Simulation summary

formula  functional  remark  log10 of the complex formation constant at 25 °C
the aqueous equilibrium [CeF4(H2O)3]⁻ + F⁻ ⇌ [CeF5(H2O)]²⁻ + 2 H2O  PBE0-D3(BJ)/SMD//B3LYP-D4 with 12 explicit outer waters  the same calculation in ωB97M-V/SMD missed its lab check; the method's mean absolute error on like measurements is 3.3 log units  -1.3